First-principles data

Task: estimate the r²SCAN result for Zr3Co4Si4 [Immm] (-0.8% biaxial strain in the (001) plane).
Answer: a-axis length 3.742 Å, lattice parameter b 6.374 Å, unit-cell edge length c 12.72 Å, calculated density 6.807 g/cm³, average nearest-neighbor distance ⟨d$_{NN}$⟩ 2.432 Å and shortest Si nearest-neighbour distance 2.318 Å